## Mg6NiCoO8 (P4/mmm)
hybrid DFT (HSE06) results
max abs(m) in Co atomic spheres: 2.58 μ_B
max abs(m) in Ni atomic spheres: 1.67 μ_B

## CaNi(CO3)2 (R-3)
hybrid DFT (HSE06) results
max abs(m) in Ni atomic spheres: 1.75 μ_B